Simulation summary

| Crystal | Case | Theory | Remark | Result |
|---|---|---|---|---|
| a-SiO2 (4.1 Si-CH3/nm²) | C atom (in C5H8O2; bonded to H and 2 C, and to C of the surface) of reacted acetylacetone (enol) (turned into C6H11O2 (with CH3 from the slab, on Si)), surface coverage 0.69 nm⁻² | PBEsol ΔSCF on r2SCAN+rVV10 geometries | its lab check passed, but had no case like this; one small patch, and a learned potential made the glass; other products may be lower | C 1s XPS binding energy referred to the vacuum level of the surface before adsorption and calibrated to a single measured peak 289.63 eV |
| wurtzite AlN with 8.33% Si on the cation sublattice and 8.33% C on the anion sublattice | 0 GPa, Al44Si4C4N44 quasirandom supercell, single configuration | DFT-r2SCAN | the same calculation in HSE06 missed its lab check | calculated band gap (counting any defect levels) 4.23 eV |
| rutile TiO2 supercell (8 formula units) with 1 Al and 1 Ta substituting for Ti atoms | film orientation: (110), biaxial strain: -2%, space group: Cm, configuration: lowest in energy found, axes: ideal rutile with a ≤ b, conditions: single domain, 0 K, fixed strain | DFT (LDA) | the same calculation in r2SCAN+rVV10 missed its lab check; for one orientation of the dopants; the cell is polar, so this may be a frozen ferroelectric's response; r2SCAN+rVV10 missed a lab check of how strain shifts anatase's soft mode; undoped rutile TiO2 comes out much too soft | P_ind normal to the film (E = 1 MV/cm, softer sense) 9.78 μC/cm²; out-of-plane Wst at 1 MV/cm (softer field polarity) 5.21 J/cm³ |
| a-InGaO (In:Ga = 1:1) | O atom (neighbours Ga at 1.86 Å (which has 3 O), Ga at 1.94 Å (5 O), In at 2.07 Å (7 O); 3.32 Å from the defect) at an O vacancy (charge 0; the missing O was bonded to 1 In and 2 Ga; nearest metals Ga at 1.6 Å, In at 1.6 Å, Ga at 2.7 Å, Ga at 3.0 Å and In at 3.2 Å), broadening of 1 eV, energy axis shifted so the ZnO peak matches experiment | r2SCAN with a full core hole | such values missed their lab check; a learned potential made the glass | onset energy of the oxygen K-edge NEXAFS spectrum at the 0.25 Mb level 531.99 eV; E_centroid (O K-edge XAS, 528–548 eV) 539.03 eV; location of the 1st of 3 maxima in the O K-edge absorption cross-section 533.1 eV; position of the 2nd of 3 oxygen K-edge absorption peaks 536.7 eV; E_peak (O K-edge absorption, peak 3 of 3) 539.8 eV |